{"formula": "Ti3Rh2In3", "sg": "P-62m", "xc": "r²SCAN", "shortest Ti–Rh distance [Å]": 2.67, "shortest Rh–In distance [Å]": 2.84}
{"formula": "CoAl6Ge2", "sg": "P-62m", "xc": "r²SCAN", "shortest Co–Al distance [Å]": 2.42, "shortest Al–Ge distance [Å]": 2.57}
{"formula": "Tl3CeU2Te6", "sg": "C2/m", "xc": "r2SCAN+rVV10", "shortest U–Te distance [Å]": 3.17, "shortest Ce–Te distance [Å]": 3.20, "shortest Tl–Te distance [Å]": 3.44}
{"formula": "NiU2O6", "sg": "P321", "xc": "r2SCAN+U", "shortest Ni–O distance [Å]": 2.07, "shortest U–O distance [Å]": 2.12}
{"formula": "K2Na2Sm4Ta2O13", "sg": "C2/c", "xc": "r²SCAN", "shortest Ta–O distance [Å]": 1.84, "shortest Na–O distance [Å]": 2.27, "shortest Sm–O distance [Å]": 2.35, "shortest K–O distance [Å]": 2.80}
{"formula": "CeNi4PdH7", "sg": "F-43m", "xc": "r²SCAN", "shortest Ni–H distance [Å]": 1.63, "shortest Pd–H distance [Å]": 1.89, "shortest Ce–H distance [Å]": 2.67}
{"formula": "Tl2CdNp3O12", "sg": "C2/m", "xc": "r²SCAN", "shortest Np–O distance [Å]": 1.87, "shortest Cd–O distance [Å]": 2.24, "shortest Tl–O distance [Å]": 2.83}
{"formula": "AgNiSe4", "sg": "P2/c", "xc": "r²SCAN", "shortest Ni–Se distance [Å]": 2.31, "shortest Ag–Se distance [Å]": 2.62}
{"formula": "Li2C5O5·2H2O", "sg": "C2/c", "xc": "r2SCAN+rVV10", "shortest H–O distance [Å]": 0.98, "shortest C–O distance [Å]": 1.24, "shortest Li–O distance [Å]": 1.90}
{"formula": "CaBiFeO5", "sg": "P21/c", "xc": "r2SCAN+U", "shortest Fe–O distance [Å]": 1.90, "shortest Bi–O distance [Å]": 2.05, "shortest Ca–O distance [Å]": 2.22}
{"formula": "Ba3CaAu", "sg": "Pm-3m", "xc": "r²SCAN", "shortest Ba–Au distance [Å]": 3.23, "shortest Ba–Ca distance [Å]": 4.57}
{"formula": "Ni3Zn4", "sg": "R-3m", "xc": "r²SCAN", "shortest Ni–Zn distance [Å]": 2.37}
{"formula": "Sr3Au2", "sg": "R-3", "xc": "r²SCAN", "NN Au–Au separation [Å]": 3.18, "shortest Sr–Au distance [Å]": 3.20}
{"formula": "TaNb2Mn9", "sg": "R-3m", "xc": "r²SCAN", "NN Mn–Mn separation [Å]": 2.41, "shortest Nb–Mn distance [Å]": 2.82, "shortest Ta–Mn distance [Å]": 2.87}
{"formula": "Ca2MnSnCl8", "sg": "P2/m", "xc": "r2SCAN+U+rVV10", "shortest Mn–Cl distance [Å]": 2.54, "shortest Ca–Cl distance [Å]": 2.73, "shortest Sn–Cl distance [Å]": 2.79}
{"formula": "Ti6RuSi2", "sg": "P-62m", "xc": "r²SCAN", "shortest Ti–Ru distance [Å]": 2.48, "shortest Ti–Si distance [Å]": 2.69}
{"formula": "Rb3SrHg2F9", "sg": "P-3m1", "xc": "r²SCAN", "shortest Hg–F distance [Å]": 2.26, "shortest Sr–F distance [Å]": 2.36, "shortest Rb–F distance [Å]": 2.99}
{"formula": "CaPdCuGa", "sg": "R3m", "xc": "r²SCAN", "shortest Pd–Ga distance [Å]": 2.51, "shortest Cu–Ga distance [Å]": 2.53, "shortest Ca–Cu distance [Å]": 2.86}
{"formula": "Pd8CuSb2", "sg": "Immm", "xc": "r²SCAN", "shortest Pd–Cu distance [Å]": 2.65, "shortest Pd–Sb distance [Å]": 2.65}
{"formula": "Hf6Co5Rh", "sg": "C2/m", "xc": "r²SCAN", "shortest Hf–Co distance [Å]": 2.57, "shortest Hf–Rh distance [Å]": 2.65}
{"formula": "Sr8PtGa2", "sg": "C2/m", "xc": "r2SCAN+rVV10", "shortest Sr–Pt distance [Å]": 2.98, "shortest Sr–Ga distance [Å]": 3.21}
{"formula": "TaMo4", "sg": "I4/mmm", "xc": "r²SCAN", "NN Mo–Mo separation [Å]": 2.71, "shortest Ta–Mo distance [Å]": 2.79}
{"formula": "Fe6Ge2Si", "sg": "P-62m", "xc": "r²SCAN", "shortest Fe–Si distance [Å]": 2.27, "shortest Fe–Ge distance [Å]": 2.41}
{"formula": "Nb2Co3Pt2", "sg": "C2/m", "xc": "r²SCAN", "shortest Nb–Co distance [Å]": 2.43, "shortest Co–Pt distance [Å]": 2.63}